Computed values

## α-cristobalite SiO2(101) with a single-silanol density of 4.9 nm⁻², reaction O-SiHMe2* + H2O → O-SiMe2(OH)* + H2 (co-reactant's ligand exchange; following O-H* + SiH2Me2 → O-SiHMe2* + H2; the grafted Si is bonded to one O of the surface), 1.63 nm² cell
transition-state theory on HSE06-D3(BJ)//r2SCAN+rVV10 with a CCSD(T) cluster correction results
remark: r2SCAN+rVV10 missed its lab check on barriers
lg(k/s⁻¹) for passage over the barrier from the adsorbed state at 300 °C: -4.2
lg(k/s⁻¹) for passage over the barrier from the adsorbed state at 400 °C: -2.2